{"compound": "tetragonal Cu2MnSnTe4", "space_group": "I-42m, No. 121", "expt.": "a = 6.049, c = 12.098 Å (tetragonal)", "method": "PBE", "ρ [g/cm3]": 5.640, "mean nearest-neighbour distance [Å]": 2.646, "a-axis lattice constant [Å]": 6.207, "c lattice constant [Å]": 12.40, "average distance from the Te site to its 4 nearest neighbors [Å]": 2.691}
{"compound": "monoclinic MgCu5O6", "space_group": "Cm, No. 8", "method": "PBE", "ρ [g/cm3]": 5.171, "mean nearest-neighbour distance [Å]": 1.947, "a-axis lattice constant [Å]": 16.41, "lattice parameter b [Å]": 3.256, "c lattice constant [Å]": 5.268, "lattice parameter β (conventional cell) [degrees]": 91.93}
{"compound": "cubic Sr2TiNbO6", "space_group": "Fm-3m, No. 225", "method": "PBEsol", "ρ [g/cm3]": 5.518, "mean nearest-neighbour distance [Å]": 2.135, "a-axis lattice constant [Å]": 7.916, "average distance from the Nb site to its 6 nearest neighbors [Å]": 1.992}
{"compound": "monoclinic Mg4TeSSe2", "space_group": "Pm, No. 6", "method": "PBEsol", "ρ [g/cm3]": 3.219, "mean nearest-neighbour distance [Å]": 2.534, "a-axis lattice constant [Å]": 6.823, "lattice parameter b [Å]": 4.246, "c lattice constant [Å]": 7.386, "lattice parameter β (conventional cell) [degrees]": 90.01}